Calculated properties

Formula  Symmetry  System  Method  Remark  Result
yttrium-doped wurtzite Al$_{0.67}$Sc$_{0.33}$N (8.33% of cation sites)  -  (0001) film, +3% epitaxial strain, one Al$_{28}$Sc$_{16}$Y$_{4}$N$_{48}$ SQS supercell  r²SCAN+rVV10  the same calculation in HSE06 missed its lab check  computed bandgap (counting any defect levels) 2.76 eV
rock salt ZnO with Li on 4.17% of the cation sites and Ga on 4.17% of the cation sites  -  stress-free, one quasi-random Zn44Li2Ga2O48 cell  HSE06 on r²SCAN+rVV10 geometries  this method missed its lab check  computed bandgap (counting any defect levels) 2.84 eV
1L-PtS$_{2}$ on polar 1L-CuInP$_{2}$S$_{6}$  -  PtS$_{2}$(√3×√3)/polar layer(1×1), interlayer twist 30°, polar layer strained to commensurability, its Cu-free face at the interface, its dipole away from the interface  rev-vdW-DF2  not checked against measurements  computed bandgap 1.34 eV
monoclinic P21/c ZrO$_{2}$  -  in-plane lattice fixed to the polar phase's (111) plane at +2% biaxial strain, most stable orientation of this phase  HSE06 on r²SCAN+rVV10 geometries  not checked against measurements  computed bandgap 5.51 eV
tetragonal (P42/nmc) ZrO2 with Si on 6.25% of the cation sites  -  clamped to the polar phase's (111) plane at +3% biaxial strain, in its own lowest orientation, one quasi-random Zr30Si2O64 cell  r2SCAN meta-GGA  not checked against measurements; the tetragonal cell is distorted, and is tetragonal only on average  computed bandgap (counting any defect levels) 4.43 eV
monoclinic P21/c ZrO$_{2}$ co-doped with Lu (3.12%) and Ta (3.12%) on the cation sublattice  -  stress-free, Zr$_{30}$LuTaO$_{64}$ SQS supercell, one configuration  HSE06 hybrid DFT  not checked against measurements  computed bandgap (counting any defect levels) 5.16 eV
scandium-doped wurtzite AlN (41.7% of cation sites)  -  (0001) thin film, -3% epitaxial strain, one Al$_{28}$Sc$_{20}$N$_{48}$ SQS supercell, lowest unconstrained path found for ferroelectric switching of 48 f.u.  HSE06 on r²SCAN+rVV10 geometries  -  computed bandgap (at the transition state) 4.39 eV
α-PbO$_{2}$-type TiO$_{2}$ supercell (8 formula units) containing 2 La_Ti and 2 F_O substitutional defects  -  space group P-1, lowest-energy configuration sampled, fully relaxed at zero pressure  HSE06 on r²SCAN+rVV10 geometries  not checked against measurements; the α-PbO2-type cell is partly reconstructed; the α-PbO2-type cell's phonons weren't tested  computed bandgap 4.38 eV
Pbcn-phase HfO$_{2}$  -  in-plane lattice fixed to the polar phase's (011) plane at +1% biaxial strain, most stable orientation of this phase  DFT (PBEsol)  not checked against measurements  computed bandgap 4.75 eV
Ruddlesden-Popper Sr5Ti4O13  -  (001) film at -0.5% biaxial strain, space group Ccce  DD-PBE0 on r²SCAN+rVV10 geometries  not checked against measurements  computed bandgap 3.43 eV
polar orthorhombic (Pca21) Hf0.5Zr0.5O2 with Ge on 6.25% of the cation sites  -  clamped to the polar phase's (001) plane at 0% biaxial strain, in its own lowest orientation, one quasi-random Hf15Zr15Ge2O64 cell  HSE06 on r²SCAN+rVV10 geometries  not checked against measurements  computed bandgap (counting any defect levels) 5.55 eV
Hf$_{0.5}$Zr$_{0.5}$O$_{2}$ in the tetragonal P42/nmc structure with Mg replacing 3.12% of the cations, charge-balanced by vacancies on 1.56% of the O sites  -  on a (111) polar-phase template at -1% epitaxial strain, in its own energetically favored orientation, one Zr$_{16}$Hf$_{15}$MgO$_{63}$ quasirandom configuration  r2SCAN meta-GGA  not checked against measurements; the tetragonal cell is distorted, and is tetragonal only on average  computed bandgap (counting any defect levels) 4.53 eV
monoclinic P21/c HfO$_{2}$ with 6.25% cation-site Sc doping and 1.56% of O sites vacant for charge compensation  -  on a (001) polar-phase template at 0% epitaxial strain, in its own energetically favored orientation, one Hf$_{30}$Sc$_{2}$O$_{63}$ quasirandom configuration  HSE06 on r²SCAN+rVV10 geometries  not checked against measurements  computed bandgap (counting any defect levels) 5.26 eV
Ruddlesden-Popper Ba2TiO4  -  (001) film at -2% biaxial strain, space group I4/mmm  DD-PBE0 on r²SCAN+rVV10 geometries  not checked against measurements  computed bandgap 3.61 eV
3-layer WS$_{2}$ nanosheet with mirror-symmetric AbA–BcB–AbA stacking  -  stacking written from the bottom layer up, anion sites capitalized  DFT-LDA  not checked against measurements  computed bandgap 1.11 eV
P21/c Hf$_{0.5}$Zr$_{0.5}$O$_{2}$ with 6.25% of the cations replaced by Si  -  on a (111) polar-phase template at +1% epitaxial strain, in its own energetically favored orientation, one Hf$_{15}$Zr$_{15}$Si$_{2}$O$_{64}$ quasirandom configuration  r2SCAN meta-GGA  not checked against measurements; the monoclinic phase is strongly distorted  computed bandgap (counting any defect levels) 4.47 eV
(21-30)-plane 180° domain wall of wz-MgS  -  IDB* with kinks 2.5 u.c. apart, migration step = shift of the existing kinks, +3% biaxial strain ⊥ c  r²SCAN+rVV10  not checked against measurements; small changes of the gap are unreliable  computed bandgap (of a single domain, on the supercell's k-mesh) 3.73 eV; computed bandgap (with the walls, on the supercell's k-mesh) 3.69 eV; valence-band edge shift with respect to the single domain 0.04 eV; change in conduction band minimum from the single-domain value 0.00 eV
monoclinic P21/c Hf$_{0.5}$Zr$_{0.5}$O$_{2}$ co-doped with La (6.25%) and Ta (6.25%) on the cation sublattice  -  on a (001) polar-phase template at 0% epitaxial strain, in its own energetically favored orientation, one Hf$_{14}$Zr$_{14}$La$_{2}$Ta$_{2}$O$_{64}$ quasirandom configuration  r2SCAN meta-GGA  not checked against measurements  computed bandgap (counting any defect levels) 4.03 eV
Ba$_{4}$Hf$_{3}$O$_{10}$  I4/mmm, no. 139  -  DD-PBE0 on r²SCAN+rVV10 geometries  -  computed bandgap 5.64 eV
wurtzite AlN alloyed with Mg and Si at 16.7% and 16.7% of the cation sites, respectively  -  (0001) film, -1% epitaxial strain, one Al$_{32}$Mg$_{8}$Si$_{8}$N$_{48}$ SQS supercell  HSE06 on r²SCAN+rVV10 geometries  this method missed its lab check  computed bandgap (counting any defect levels) 4.36 eV
La-doped tetragonal ZrO$_{2}$ (P42/nmc, 6.25% cation substitution, 1.56% of O sites vacant for charge compensation) with dopants sequentially filling adjacent cation planes perpendicular to the b axis of the polar phase  -  no external stress, supercell composition Zr$_{30}$La$_{2}$O$_{63}$  HSE06 hybrid DFT  not checked against measurements; the tetragonal cell is distorted, and is tetragonal only on average  computed bandgap (counting any defect levels) 5.54 eV
P21/c ZrO$_{2}$ co-doped with 6.25% La and 3.12% Ge on the cation sublattice, charge-compensated by vacancies on 1.56% of O sites  -  stress-free, Zr$_{29}$La$_{2}$GeO$_{63}$ SQS supercell, one configuration  HSE06 hybrid DFT  not checked against measurements  computed bandgap (counting any defect levels) 5.33 eV
parallel two-layer stack with GaSe (AbbA) below and ZrS$_{2}$ (BcA) above  -  stacking written from the bottom layer up, anion sites capitalized, lattice mismatch fully accommodated by strain  r²SCAN+rVV10  not checked against measurements  computed bandgap 0.83 eV
ZrO$_{2}$ (Pbcn, SG 60) with tin at 37.5% of cation sites  -  stress-free, Zr$_{20}$Sn$_{12}$O$_{64}$ SQS supercell, one configuration  HSE06 on r²SCAN+rVV10 geometries  not checked against measurements  computed bandgap (counting any defect levels) 4.99 eV